DFT results

Fe3N8 (R-3m), spins 120° order; PBEsol; net magnetization 0.0 μB per atom
GdC2 (C2/c); r2SCAN; net magnetization 2.3 μB per atom
tetragonal Bi1 Sb1 U1 (P4/nmm, no. 129), (001)-plane biaxial strain: +3.6%; HSE06; net magnetization 0.0 μB per atom
cubic MnF3 (manganese fluoride) (Pm-3m, no. 221); LDA+U; net magnetization 1.0 μB per atom
C8H5NiS5 (P21), at 1.5 GPa; r²SCAN+D3(BJ); net magnetization 0.1 μB per atom
tetragonal intermetallic TaFeNi2 (P4/mmm, no. 123); PBEsol+SOC; net magnetization 0.2 μB per atom
orthorhombic Fe3GaN (iron gallium nitride) (Cmcm, no. 63), (001)-plane biaxial strain: +0.5%; HSE06; net magnetization 1.9 μB per atom
tetragonal Ba3Ni2O6 (barium nickel oxide) (I4/mmm, no. 139), (100)-plane biaxial strain: -2.4%; r2SCAN; net magnetization 0.2 μB per atom
CdCoF5 (Immm), spins ferromagnetic; N12; net magnetization 0.4 μB per atom
Co4AgCu (Amm2); r2SCAN; net magnetization 1.3 μB per atom
orthorhombic intermetallic PtCo3Al (Imm2, no. 44), with the lattice vectors of PtCu3Al; HSE06; net magnetization 1.1 μB per atom
rhombohedral FrCrS2 (francium chromium sulfide) (R-3m, no. 166), FM configuration; PBEsol; net magnetization 0.8 μB per atom
cubic intermetallic PuRu (Pm-3m, no. 221), uniaxial [110] strain of +1.6%; PBEsol (remark: doubtful); net magnetization 2.1 μB per atom
tetragonal Ca3V2O7 (calcium vanadium oxide) (I4/mmm, no. 139); HSE06; net magnetization 0.2 μB per atom
cubic intermetallic Co3Ga (Pm-3m, no. 221), +2% (001) biaxial strain, out-of-plane dimension fixed; OFR2; net magnetization 1.0 μB per atom
NiZr4N5 (I4/m); LDA (VWN); net magnetization 0.1 μB per atom
FeNi5 (Cmmm); PBEsol; net magnetization 1.0 μB per atom
cubic CsMnBr3 (cesium manganese bromide) (Pm-3m, no. 221); HSE06; net magnetization 0.0 μB per atom
Co2Pd2Mn (I4mm); r²SCAN+SOC; net magnetization 1.6 μB per atom
MnOsSi2 (P21), at 6 GPa; PBEsol; net magnetization 0.2 μB per atom
Mg2VO3 (C2/m); HSE06; net magnetization 0.0 μB per atom
orthorhombic intermetallic Mn2Nb2Cr3Ru (Pmmm, no. 47); LDA (remark: doubtful); net magnetization 0.3 μB per atom
monoclinic intermetallic CoRu5Sn6 (C2/m, no. 12), (001)-plane biaxial strain: -2.4%; LDA; net magnetization 0.1 μB per atom
cubic Ti2Pt6B (titanium platinum boride) (Fm-3m, no. 225); WC; net magnetization 0.3 μB per atom